First-principles data

Ga$_{4}$AlInAs$_{6}$ (P3m1)
functional: LDA
remark: doubtful: it includes the strain energy of another functional's geometry
energy of mixing from InGa5As6 and InAl5As6 in the P3m1 structure: 0.400 meV/atom